Stillinger-Weber (force field) run on orthorhombic Zn2Hg2CdTe5 (space group Imm2), ε = +2.25% along [100], all other strain components zero finished: strain energy = 3.714 meV atom⁻¹, stress along the uniaxial loading direction (positive for tension) = 1.671 GPa
DFT (PBE) run on orthorhombic TiHfSr2O6 (space group Amm2), -3% (100) biaxial strain finished: strain energy = 20.83 meV atom⁻¹, mean biaxial stress (tension positive) = -8.991 GPa
CHGNet 0.3.0 (machine-learned potential) run on Y2C2IBr, two-dimensional crystal, ε = +2% along the shortest lattice translation, zero transverse strain finished: strain energy = 0.644 meV atom⁻¹, uniaxial membrane stress (negative in compression) = 0.441 N/m
rev-vdW-DF2 run on PtSSe, sheet, -0.8% biaxial strain in its plane finished: strain energy = 1.491 meV atom⁻¹, mean in-plane 2D stress (positive = tensile) = -0.801 N/m
PBE+D3(BJ) run on zinc-blende boron phosphide (space group F-43m), uniaxial strain ∥ [110]: -1% finished: strain energy = 1.406 meV atom⁻¹, stress along the uniaxial loading direction (positive for tension) = -3.875 GPa
DFT (PBE) run on tetragonal Sn7Ir5 (space group I4mm), uniaxial strain ∥ [001]: +1.5% finished: strain energy = 2.262 meV atom⁻¹, stress along the uniaxial loading direction (positive for tension) = 2.534 GPa
MACE-MPA-0 (machine-learned potential) run on cubic TiZrSr2O6 (space group Fm-3m), uniaxial strain ∥ [001]: -1% finished: strain energy = 1.137 meV atom⁻¹, stress along the uniaxial loading direction (positive for tension) = -2.751 GPa
r2SCAN meta-GGA run on monoclinic SnSiO4 (space group Pc), +1.5% (001) biaxial strain finished: strain energy = 0.268 meV atom⁻¹, mean biaxial stress (tension positive) = 0.437 GPa